According to r²SCAN+D3(BJ), v_{C}[0] (next to 2 C) in C₃Se₂Cl₄ (space group P2₁/m) (supercell size: 36 atoms, reference: pure elements) has an E_f of 2.16 eV.
At the PET-OMat-S (machine-learned potential) level, a 2D sheet of NbPtS₂Se₂ (space group Pm) (1-layer) (remark: doubtful: it includes the strain energy of another functional's geometry) shows a formation energy of -0.56 eV atom⁻¹.
According to rMS-RPBEl, Sb_{Sn} (site 1 of 4) in Sn₄GeS₄Se (space group Cm) (sublattice concentration 1/12) (remark: doubtful: it includes the strain energy of another functional's geometry) has a substitutional energy of 1.04 eV.
According to LDA, Ga substituting for Si in Ti3FeAl3Si2 (space group P31m) (1 in 6) has a mean density of states in a window of roughly ±0.4 eV centred on E_F of 0.735 states/eV per atom.
According to LDA, InGaS₃ (space group P6₁) (remark: doubtful: it includes the strain energy of another functional's geometry) has a formation energy of -0.71 eV atom⁻¹.
According to PBEsol, HfZrN₂ (space group Pmmn) has a bulk modulus B_0 of 279 GPa.
At the PBEsol level, RaI₂Br₂ (space group P1) (remark: doubtful: the cell and its end members may not have kept one structure) shows an E_mix (ref. RaI₄ and RaBr₄, both P1̄) of -6.016 meV atom⁻¹.
According to HSE06, the (010) surface plane of Ga₄BNP₄ (space group Cm) (d_slab = 3.6 Å) has a computed energy gap of 2.63 eV.
At the PBEsol level, the (001) surface plane of K₂MoO₂S₂ (potassium dithiomolybdate) (space group C2/c) (d_slab = 4.1 Å) shows a γ_surf of 0.15 J m⁻².
At the WC level, a neutral Pt vacancy (5-fold site) in Ca2TaPt3Ge4 (space group P-4m2) (30-atom cell, from the pure elements) (remark: doubtful: it includes the strain energy of another functional's geometry) shows an E_f of 1.57 eV.
According to r²SCAN+D3(BJ), a 2D sheet of InGa₂TeSe₂ (space group Cm) (2L) has a cleaving energy of 0.26 J m⁻².
At the r²SCAN level, Pb_{Sb} in Hf₆InSb (space group Pm3̄) (sublattice concentration 1/4) shows a cell length a of 5.567 Å, an average distance from the impurity site to the 12 nearest atoms of 3.152 Å and a lattice volume change on a per-atom basis of 0.448 %.